amorphous Ga0.8Al0.2O0.91N0.39/4H-SiC insulator-semiconductor interface by r²SCAN with hybrid band edges (remark: a learned potential made the glass) → hole barrier 1.491 eV
vertical BiI3/In2Se3-oct heterostructure of monolayers by r²SCAN+rVV10 with HSE06 band edges (remark: this method failed a lab check: barrier for holes) → hole barrier from the lower sheet into the upper -0.051 eV